{"compound": "RbCrF5", "space_group": "Pmc21, #26", "method": "r²SCAN+U", "energy of formation [eV per atom]": -2.88}